Simulation summary

tetragonal TiTa2AgZnSn2Ge [P4bm] by r2SCAN => theoretical band gap Eg 0.00 eV
tetragonal Hf4Zr3GeO16 [P-4m2] by HSE06 => magnetic moment per atom 0.00 Bohr magnetons per atom
cubic antiperovskite Ca3BiN by r2SCAN => formation enthalpy -1.22 eV/atom
monoclinic SrNb2O5 [P2/m] by r²SCAN+rVV10 => theoretical density 5.59 g cm⁻³, E_hull (compound itself excluded from the hull) 17 meV per atom, cohesive energy (E_coh) 6.77 eV/atom, DOS at EF 0.17 per eV per atom
monoclinic Ti2Nb6O11 [C2/m] by r²SCAN+U => cell volume per atom 11.9 A^3/atom
hexagonal Co3Ru [P-6m2] by PBEsol+DMFT at 600 K with a fixed double counting, paramagnetic => DMFT gap in the paramagnetic phase 0.0 eV, correlation-induced mass enhancement calculated with DMFT 1.90, Sommerfeld coefficient γ per formula unit from DMFT 49.6 mJ/(mol K²), maximum instantaneous local moment along a single axis (DMFT) 1.63 μ_B, long-time μ_loc (DMFT) 0.80 μ_B
Ag5S3 [C2] by r²SCAN+rVV10 => cell volume per atom 19.8 A^3/atom
monoclinic ScZn2Ga [Cm] by r2SCAN => cell volume per atom 16.9 A^3/atom
tetragonal lanthanum diselenide [P4/nmm] by r²SCAN+rVV10 => formation enthalpy -2.01 eV/atom
rhombohedral Y5FeRh4H30 [R-3m], double counting: fixed, bands: pbesol, kelvin: 600 by PBEsol+DMFT at 600 K with a fixed double counting, paramagnetic => DMFT gap in the paramagnetic phase 0.0 eV, correlation-induced mass enhancement calculated with DMFT 3.20, Sommerfeld coefficient γ per formula unit from DMFT 76.2 mJ/(mol K²), largest screened local moment along one axis from paramagnetic DMFT 1.10 μ_B, maximum instantaneous local moment along a single axis (DMFT) 1.66 μ_B
tetragonal B2SeS2 [I-42d] by r²SCAN+rVV10 => cell volume per atom 19.2 A^3/atom
tetragonal NaNdO2 [I41/amd] by r²SCAN+rVV10 => formation enthalpy -2.92 eV/atom
Ca10Al6Si13N30 [P1] by HSE06 => theoretical band gap Eg 3.06 eV
orthorhombic Co4RhPt3 [Pmm2] by r2SCAN => magnetic moment per atom 1.33 Bohr magnetons per atom
triclinic In3O5 [P1] by r2SCAN => formation enthalpy -1.65 eV/atom
hexagonal LaRh [P63/mmc] by r2SCAN => cell volume per atom 25.7 A^3/atom